DFT results

HCOOH adsorbed on the MeCp-precovered Ru(0001) surface (1.9 MeCp/nm²), supercell area of 1.59 nm²; optB88-vdW//rev-vdW-DF2 (remark: the same calculation in rev-vdW-DF2 missed its lab check on clean surfaces; the clean surface's cell may differ in width); shift in adsorption energy vs. the clean surface (positive if weaker) 0.00 eV
SiH₃N(CH₃)₂ adsorbate on CoSi₂(111) (Si termination) precovered with diisopropylacetamidinate at 1.3 nm⁻², 1.49 nm² cell, iPr-amd: N,N'-diisopropylacetamidinate; RPBE//rev-vdW-DF2 (remark: the same calculation in rev-vdW-DF2 missed its lab check on clean surfaces; it may split as it lands; the clean surface's cell may differ in width); shift in adsorption energy vs. the clean surface (positive if weaker) 1.72 eV
MoH2Cp2 adsorbed on Mo(110) precovered with 6.8 O per nm², supercell area of 1.75 nm²; RPBE//rev-vdW-DF2 (remark: the same calculation in rev-vdW-DF2 missed its lab check on clean surfaces; an adsorbate's ring lies on the surface, and has nearly left its metal; an adsorbed state may be short-lived; it may split as it lands); shift in adsorption energy vs. the clean surface (positive if weaker) 0.88 eV
Si2H6 adsorbed on Ru/Si-terminated CsCl-type RuSi(110) precovered with 7.2 Cl per nm², 0.97 nm² cell; r2SCAN+rVV10//rev-vdW-DF2 (remark: the same calculation in rev-vdW-DF2 missed its lab check on clean surfaces; the surface itself rearranges; the layer rearranges into a higher form than its reference, and a lower one may exist; an adsorbate has partly split; it may split as it lands); shift in adsorption energy vs. the clean surface (positive if weaker) 1.28 eV
Rh(acac)(CO)2 adsorbed on Rh(211) precovered with 1.7 acac per nm², 1.78 nm² cell, acac: acetylacetonate; RPBE//rev-vdW-DF2 (remark: the same calculation in rev-vdW-DF2 missed its lab check on clean surfaces; an adsorbed state may be short-lived; it binds differently on the clean surface); shift in adsorption energy vs. the clean surface (positive if weaker) 0.69 eV
CH₃CH₂O on the Ir(111) surface at a hexafluoroacetylacetonate precoverage of 1.9 nm⁻², 1.61 nm² cell, hfac: hexafluoroacetylacetonate; RPBE//rev-vdW-DF2 (remark: the same calculation in rev-vdW-DF2 missed its lab check on clean surfaces; the clean surface's cell may differ in width); shift in adsorption energy vs. the clean surface (positive if weaker) 0.36 eV
Si2Cl6 adsorbed on Si-terminated tetragonal MoSi2(112) precovered with 1.8 C6H6 per nm², 1.65 nm² cell; RPBE//rev-vdW-DF2 (remark: the same calculation in rev-vdW-DF2 missed its lab check on clean surfaces; the clean surface's cell may differ in width); shift in adsorption energy vs. the clean surface (positive if weaker) 0.06 eV
SiH3SiH2 adsorbed on Si-terminated NbSi2(10-12) precovered with 7.8 CH3 per nm², 1.53 nm² cell; optB88-vdW//rev-vdW-DF2 (remark: the same calculation in rev-vdW-DF2 missed its lab check on clean surfaces; the surface itself rearranges; the layer rearranges into a higher form than its reference, and a lower one may exist; an adsorbed state may be short-lived; may include a further rebuilding of the surface; the clean surface was searched harder than the layer); shift in adsorption energy vs. the clean surface (positive if weaker) 0.80 eV
SiH₂I on EtCp-precovered (1.9 nm⁻²) Ni/Si-terminated NiSi(111), supercell area of 1.54 nm²; r2SCAN+rVV10//rev-vdW-DF2 (remark: the same calculation in rev-vdW-DF2 missed its lab check on clean surfaces; the clean surface's cell may differ in width); shift in adsorption energy vs. the clean surface (positive if weaker) -0.04 eV
HI adsorbed on Al-terminated Al3Ti(110) precovered with 6.4 I per nm², 1.4 nm² cell; rev-vdW-DF2 (remark: this method missed its lab check on clean surfaces; an adsorbed state may be short-lived; the layer has a lower arrangement that the search missed); shift in adsorption energy vs. the clean surface (positive if weaker) 0.02 eV
Ni(CO)4 adsorbed on Al/Ni-terminated NiAl(110) precovered with 3.2 CH3 per nm², 0.94 nm² cell; RPBE//rev-vdW-DF2 (remark: the same calculation in rev-vdW-DF2 missed its lab check on clean surfaces; it may split as it lands); shift in adsorption energy vs. the clean surface (positive if weaker) 0.19 eV
AlH3(N(CH3)3) adsorbed on Al-terminated RuAl(100) precovered with 2.5 Me-amd per nm², 1.61 nm² cell, Me-amd: N,N'-dimethylacetamidinate; RPBE//rev-vdW-DF2 (remark: the same calculation in rev-vdW-DF2 missed its lab check on clean surfaces; the clean surface's cell may differ in width); shift in adsorption energy vs. the clean surface (positive if weaker) 1.36 eV
SiH₂CH₃ adsorbate on a tetragonal WSi₂(112) slab with Si termination and a pre-existing Cl adlayer of 8.0 atoms nm⁻², supercell area of 1.24 nm²; rev-vdW-DF2 (remark: this method missed its lab check on clean surfaces; the surface itself rearranges; the layer rearranges into a higher form than its reference, and a lower one may exist; an adsorbed state may be short-lived; the layer has a lower arrangement that the search missed; may include a further rebuilding of the surface); shift in adsorption energy vs. the clean surface (positive if weaker) 0.72 eV
H adatom added to Co/Si-terminated CoSi(100) precovered with H at 15.4 nm⁻², supercell area of 1.56 nm²; rev-vdW-DF2 (remark: this method missed its lab check on clean surfaces; the clean surface's cell may differ in width); shift in adsorption energy vs. the clean surface (positive if weaker) 0.18 eV
Ti(C6H6)2 adsorbed on Si-terminated C54-TiSi2(111) precovered with 8.8 Cl per nm², 1.82 nm² cell; optB88-vdW//rev-vdW-DF2 (remark: the same calculation in rev-vdW-DF2 missed its lab check on clean surfaces; the surface itself rearranges; an adsorbed state may be short-lived; the layer has a lower arrangement that the search missed; may include a further rebuilding of the surface; it binds differently on the clean surface); shift in adsorption energy vs. the clean surface (positive if weaker) -0.53 eV
TiI4 adsorbed on Al-terminated γ-TiAl(110) precovered with 8.8 CH3 per nm², 1.37 nm² cell; r2SCAN+rVV10//rev-vdW-DF2 (remark: the same calculation in rev-vdW-DF2 missed its lab check on clean surfaces; the surface itself rearranges; the energy of spin polarization is rev-vdW-DF2's; the layer rearranges into a lower form than its reference; the layer has a lower arrangement that the search missed; the search may have missed a lower arrangement of the layer; may include a further rebuilding of the surface; the layer is metastable; the slab's lower magnetic state isn't used; it binds differently on the clean surface); shift in adsorption energy vs. the clean surface (positive if weaker) 0.21 eV